{"formula": "LaMgAg2Au4", "sg": "R-3m", "xc": "r2SCAN meta-GGA", "density of states at the Fermi level with spin-orbit coupling [per eV per atom]": 0.38}
{"formula": "MnPd2Pt", "sg": "P4/mmm", "xc": "r2SCAN meta-GGA", "density of states at the Fermi level with spin-orbit coupling [per eV per atom]": 0.89}
{"formula": "Sc2W3Ge4", "sg": "P21/c", "xc": "r2SCAN meta-GGA", "density of states at the Fermi level with spin-orbit coupling [per eV per atom]": 0.33}
{"formula": "MnPtZn", "sg": "Imm2", "xc": "r2SCAN meta-GGA", "density of states at the Fermi level with spin-orbit coupling [per eV per atom]": 0.35, "cohesive energy Ec including the spin-orbit interaction [eV per atom]": 3.81}
{"formula": "α-VIr", "sg": "Cmmm", "xc": "r2SCAN meta-GGA", "density of states at the Fermi level with spin-orbit coupling [per eV per atom]": 0.43, "cohesive energy Ec including the spin-orbit interaction [eV per atom]": 6.11}
{"formula": "Y2MnIr4P3", "sg": "P-4m2", "xc": "r2SCAN meta-GGA", "density of states at the Fermi level with spin-orbit coupling [per eV per atom]": 0.35, "cohesive energy Ec including the spin-orbit interaction [eV per atom]": 5.74}
{"formula": "Pa2H2SeS", "sg": "P-3m1", "xc": "r2SCAN meta-GGA", "density of states at the Fermi level with spin-orbit coupling [per eV per atom]": 0.84}
{"formula": "WCo3Al2", "sg": "P4/mmm", "xc": "r2SCAN meta-GGA", "density of states at the Fermi level with spin-orbit coupling [per eV per atom]": 0.36, "cohesive energy Ec including the spin-orbit interaction [eV per atom]": 5.08}